Simulation summary

According to RPBE on r²SCAN geometries, interstitial Nb in amorphous Ru50Zr50 (relaxed from the largest voids, mean over sites) (remark: not checked against measurements; a learned potential made the glass; some hops end in hardly any well) has a solution energy at the saddle point of the lowest-barrier hop, relative to bulk Nb of 1.74 eV. According to RPBE at r²SCAN's lattice, C on O's site next to a vacancy of O in HfO2 [Pca21] (charge +3, at a 3-fold site of O and a 4-fold site of O, C1 symmetry, local vibrational mode: the only one, mainly a stretch of O-C) (remark: its lab check passed, but had no case like this) has a harmonic vibrational wavenumber of 1029 cm-1. At the PBEsol on HSE06 geometries level, Se on Si's site next to Zn on Si's site in diamond cubic Si [Fd-3m] (charge +1, spin 1/2, about Cs symmetry, nucleus: Si with 3 Si at 2.32 to 2.35 Å and 1 Zn at 2.40 Å, with the most spin, mean of 2 alike) (remark: probably depends on the cell's size; the isotropic part lacks core polarization) shows an isotropic hyperfine constant a(²⁹Si) of -31.5 MHz and a b(²⁹Si) (A∥ = a + 2b) of -12.2 MHz. According to optB86b-vdW, a bilayer of GaSe-type GaInSe2 (Se-Ga-In-Se from the bottom) on ZrSe2 in AbC AccA stacking (sites lettered from the bottom, anions in capitals, strained to a common lattice) (remark: not checked against measurements) has a valence band edge referenced to the upper vacuum level of -6.043 eV and an E_CBM w.r.t. the vacuum above the top surface of -5.472 eV. At the DD-PBE0 on HSE06 geometries level, Fe on Ga's site next to Li on Ga's site in wurtzite GaN [P63mc] (charge -2, spin 5/2, about Cs symmetry, nucleus: N with 1 Fe at 1.88 Å, 2 Ga at 1.88 Å and 1 Li at 2.08 Å, 1.88 Å from the atom with the most spin) shows an a_iso(¹⁴N) of 5.25 MHz, a dipolar hyperfine coupling T of ¹⁴N (A∥ = A_iso + 2T) of 0.90 MHz, an e²Qq/h (¹⁴N) of -1.35 MHz and a Voronoi spin population of the atom of 0.271 electrons. According to r2SCAN meta-GGA, Au diffusion by exchange with a vacancy in tantalum nitride (TaN) [P-62m, No. 189] (on Ta's site, paired with a vacancy of Ta) (remark: not checked against measurements; may not be converged with the cell's size) has a vacancy–solute binding energy, positive for attraction of 0.32 eV. According to all-electron r²SCAN ΔSCF on r²SCAN+rVV10 geometries, an O atom (bonded to C) of gaseous carbonyl sulfide (COS) (isolated molecule) has an O 1s core-level shift with respect to O bound to 2 H atoms in gaseous H2O of 0.52 eV. According to rev-vdW-DF2, the bond-breaking step that turns adsorbed CH3C(CH3)C(CH3)CH3 into adsorbed CH3C(CH2)C(CH3)CH3 plus hydrogen adatom on Al/Ru-terminated RuAl(110) (remark: this method missed its lab check) has a forward activation barrier from the adsorbed reactant of 0.38 eV and a transition-state energy referenced to the vapour-phase reactant of -0.80 eV. According to PBE0-D3(BJ)/SMD//B3LYP-D4 with 12 explicit outer waters, the aqueous equilibrium [Ru(H2O)6]²⁺ + I⁻ ⇌ [RuI(H2O)5]⁺ + H2O (remark: the same calculation in ωB97M-V/SMD missed its lab check; the method's mean absolute error on like measurements is 3.3 log units; a structure keeps a stray imaginary mode) has a log10 K_assoc at T = 25 °C of 1.7. At the r²SCAN on r²SCAN+rVV10 geometries level, a substrate-free Hf0.5Zr0.5O2 film 8 cation layers thick, cut parallel to the (011) plane of the monoclinic P21/c crystal (Hf and Zr in alternate planes, with 1 HCl taken up on each face per 38 Å² cell) (remark: not checked against measurements) shows a surface energy σ (mean of both faces, relative to the crystal and free HCl at 0 K) of 0.50 J/m², a relative energy (references: bulk monoclinic P21/c and free HCl, 0 K) of 147.6 meV per cation and an adsorption energy per HCl relative to the bare film (negative if favorable) of -2.729 eV. According to rev-vdW-DF2, adsorbed AlF2 on Al-terminated Ni2Al3(10-11) has a q_Bader(ads) of -0.84 e, an adsorbate-induced work function change, one adsorbate per 1.21 nm² of 0.76 eV and a highest adsorbate normal-mode frequency (harmonic approximation) of 793 cm-1. At the r2SCAN meta-GGA level, the recoil ejection of Cl from the surface of 1L MoS2 + 2.9 Cl nm⁻² (kick along the outward normal to the Cl atom, which has 2 Cl-Mo bonds to the surface and lies 4.29 Å below the highest atom, 1.40 nm² cell at 0 K) (remark: on a coarse k-mesh that may miss the band edges) shows a calculated bandgap (E_g) of the slab model before recoil momentum is imparted of 0.30 eV. At the optB88-vdW//rev-vdW-DF2 level, the reaction OC(O)CC(O)O* → OC(O)CCO* + O* on Ir(100) (remark: not checked against measurements) shows a Δ_rE for separately adsorbed species of 0.33 eV. According to HSE06 on r²SCAN+rVV10 geometries, the 180° DW on (010) in o-ZrO2 (Pca21) (with the tetragonal pattern reversed and the polar layers in register, which is locally Pbca, at +1% biaxial strain across the polar axis) (remark: not checked against measurements) has a DW energy of 21.5 mJ/m². At the PBEsol on HSE06 geometries level, Mn on Al's site in α-Al2O3 [R-3c] (charge -1, spin 5/2, about C3 symmetry, nucleus: Al with 6 O at 1.80 to 2.00 Å, 3.16 Å from the atom with the most spin, mean of 3 alike) shows an e²qQ/h of ²⁷Al of -4.03 MHz and a Voronoi spin population of the atom of 0.004 electrons. According to rev-vdW-DF2, CH3OH* → CH2OH* + H* on Ru(10-15) with 1.2 2,4-dimethylpentadienyl ligands per nm² preadsorbed (1.69 nm² cell, dmpd: 2,4-dimethylpentadienyl) (remark: not checked against measurements) has a Δ_rE for separately adsorbed species of -0.34 eV. According to PBE0-D3(BJ) on r²SCAN+rVV10 geometries, the reaction Si-O + HBr → Si-Br + H-O of one molecule with one Si-O bond in amorphous HfSiO4 (at one 1.6 Å bond picked as typical, with the attacked Si bonded to 4 O, and the leaving O to 2 Si at an angle of 131° to the bond) (remark: a learned potential made the glass) has a calculated electronic gap of the cell at k = 0 before the gas molecule enters of 6.71 eV. According to rev-vdW-DF2, the band of the bend of OH bonded to Si (the highest in wavenumber of 3 such; one mode per cell) at the reacting site before the step Zr-O-H* + HfCl4 → Zr-O-HfCl3* + HCl (earlier: ZrCl4 binds at O-H and loses Cl as HCl, then H2O replaces the grafted group's Cl with OH, releasing HCl (three times)) on hydroxylated α-cristobalite SiO2(101) (single silanols, 4.9 OH/nm²) (1.6 nm² cell) (remark: not checked against measurements) has an IR intensity per cell with the field normal to the surface of 32 km/mol. At the transition-state theory on r²SCAN+rVV10 level, an isolated Zn adatom on the clean p(2×2) buckled-dimer Ge(100) surface (remark: this method missed its lab check on barriers; a lower route may have been missed) shows a k_hop,2 per path, second-easiest direction (T = 25 °C) of 0.55 s⁻¹, a k_hop,2 per path, second-easiest direction (T = 100 °C) of 290 s⁻¹, a k_hop,2 per path, second-easiest direction (T = 250 °C) of 360000 s⁻¹ and a k_hop,2 per path, second-easiest direction (T = 400 °C) of 1.9e+07 s⁻¹. At the HSE06 hybrid DFT level, Pb substituting for Ba in tetragonal barium titanate (remark: the perfect host is probably unstable at 0 K; a further charge may be stable) shows an only stable charge state q of 0.00 e. At the HSE06 + one-dimensional multiphonon theory level, Co substituting for In in cubic indium oxide (on the In site with 6 O neighbours at a mean 2.18 Å, net spin 3 μB at charge +1 and 4 μB at charge 0, in a metastable form at charge +1) (remark: other routes probably dominate; such values missed their lab check badly, and real capture can be far faster) shows a σ_n (direct multiphonon, 300 K, q = +1) of 9.1e-17 cm², a σ_n (direct multiphonon, 150 K, q = +1) of 4.2e-17 cm², a σ_n (direct multiphonon, 450 K, q = +1) of 1.7e-16 cm², a direct multiphonon electron capture coefficient at 300 K for the defect in charge state +1 of 2.3e-09 cm³/s and an apparent activation energy for thermally activated electron capture, from σ_n(T) near 300 K, capture at charge +1 of 0.04 eV. At the rev-vdW-DF2 level, the band of the N-H stretch of NH bonded to N and two Rh (one mode per cell) at the reacting site after the step N2H4 → NHNH2* + H* (N2H4 dissociates at a bond to H) on bare Rh(111) (1.0 nm² cell) (remark: such values missed their lab check in r2SCAN+rVV10; the product may have lower forms) shows an ω_harm of 3300 cm-1. According to r2SCAN meta-GGA, Au at the Cu(111)/Ta2N(0001) coincidence interface (trigonal Ta2N, Ta-terminated) (one solute atom per 0.72 nm², matched at 13:9 surface cells, rotated by 13.9°, Ta2N strained by -1.2% and -1.2%) (remark: this method missed its lab check; an idealized interface, with no sites tried inside the Ta2N; the conductor would break within itself first) has a Rice-Wang change in work of separation per solute atom, solute on the Cu fracture surface (negative if embrittling) of -0.48 eV and a ΔW_sep per unit area, solute staying with the Cu slab on separation of -0.11 J/m². According to ωB97X-D3(BJ), the gas-phase reaction between Al(CH3)2Cl and atomic O yielding Al(CH2)(CH3)Cl and OH by abstraction has a Hirshfeld charge q(Al) in the first product of 0.55 e, a new O–H bond length in the second product of 0.98 Å, a Mayer bond index for the O-H bond formed in the second product of 0.99 and an O Hirshfeld charge (product 2) of -0.17 e. According to transition-state theory with Eckart tunneling on PW6B95-D3(BJ)//ωB97X-D3(BJ), the homogeneous gas reaction in which NiCl2 oxidatively adds CH4 to afford NiH(CH3)Cl2 (remark: the same calculation in ωB97M-V missed its lab check on rates; needs a change of spin, so may be far slower; may be far slower at low pressure; a path in another spin may be far faster) has a triplet-channel log₁₀[k_∞(100 °C)/(cm³ molecule⁻¹ s⁻¹)] of -48.9, a triplet-channel log₁₀[k_∞(200 °C)/(cm³ molecule⁻¹ s⁻¹)] of -40.6, a triplet-channel log₁₀[k_∞(300 °C)/(cm³ molecule⁻¹ s⁻¹)] of -35.2 and a triplet-channel log₁₀[k_∞(400 °C)/(cm³ molecule⁻¹ s⁻¹)] of -31.4. At the transition-state theory with Eckart tunneling on ωB97M-V//ωB97X-D3(BJ) level, the gas-phase ligand exchange Ti(CH3)Cl3 + SiH2I2 → Ti(CH3)Cl2I + SiH2ClI (remark: not checked against measurements) shows a log10 per-collision reaction probability (HPL, 100 °C) of -19.6, a log10 per-collision reaction probability (HPL, 200 °C) of -16.7, a log10 per-collision reaction probability (HPL, 300 °C) of -14.8 and a log10 per-collision reaction probability (HPL, 400 °C) of -13.5. According to r²SCAN ΔSCF on r²SCAN+rVV10 geometries, an N atom (bonded to 2 C and Ti; one of 2 alike) of intact adsorbed Ti(NMe2)4 on Mo(110), with half a layer of O in threefold hollows (2×1) (coverage 0.89 per nm²) (remark: not checked against measurements; at best metastable, as a reacted form is lower) has a N 1s binding energy shift with respect to N bound to 2 C and one Ti in gas-phase TDMAT (work function of the adsorbate-free surface added) of 0.09 eV, an initial-state part of the N 1s shift (relative to N bonded to 2 C and Ti in gaseous Ti(NMe2)4, after adding the adsorbate-free surface's work function) of 1.81 eV and a final-state (screening) part of the N 1s shift (relative to N bonded to 2 C and Ti in gaseous Ti(NMe2)4, after adding the adsorbate-free surface's work function) of -1.72 eV. According to DFT (PBEsol), polar orthorhombic (Pca21) HfO2 with Mg on 3.12% of the cation sites and Mo on 3.12% of the cation sites (stress-free, one quasi-random Hf30MgMoO64 cell) (remark: not checked against measurements) has a lattice parameter a of 5.224 Å, a b-axis length of 5.010 Å and a c of 5.038 Å. At the B3LYP-D4/C-PCM level, the third transition state in the aqueous cleavage of the Si-Si bond of SiF3-SiH2CH3 (a cluster model of carbon-doped silicon) by water (3 further explicit waters, in pure water, associative path; at this point: Si-Si breaks and H transfer) shows a length of the Si–Si bond to the leaving group of 2.890 Å and a magnitude of the unstable-mode frequency of 1140 cm-1. At the r2SCAN meta-GGA level, a Ga atom (bonded to 4 O; 3.00 Å from the defect) at an O vacancy (charge 0; the missing O was bonded to 1 In and 2 Ga; nearest metals In at 1.5 Å, Ga at 1.8 Å, Ga at 2.5 Å, Ga at 3.0 Å and Ga at 3.6 Å) in amorphous In-Ga oxide (In:Ga = 1:1) (remark: such values missed their lab check; a learned potential made the glass) shows a ⁷¹Ga NMR quadrupolar coupling parameter C_Q of -5.9 MHz and an EFG asymmetry parameter η of 0.89. At the r2SCAN meta-GGA level, Bi substituting for Y in bixbyite yttrium oxide (on the Y site with 6 O neighbours at a mean 2.28 Å, net spin 0 μB at charge +2 and 1 μB at charge +1) (remark: one charge is never the lowest (negative U); such barriers missed their lab check, and real ones can be far lower) shows a Marcus barrier for electron capture in charge state +2 of 1.14 eV. According to ωB97X-D3(BJ), the gas-phase ligand exchange Rh(Me-amd)(CO)2 + AlCl3 → RhCl(CO)2 + Al(Me-amd)Cl2 (Me-amd: N,N'-dimethylacetamidinate) has a molar entropy of the transition structure for elementary step 1 of 2 on the singlet PES relative to the separated reactants (298 K, 1 bar) of -198.8 J/(mol K) and a ΔZPE‡ relative to separated reactants (singlet path, step 1 of 2) of 6.6 kJ mol⁻¹.